Calculated properties

r2SCAN meta-GGA predicts that Au<sub>4</sub>Cd<sub>3</sub>Zn [P-3m1] has a volume of 19 A^3/atom.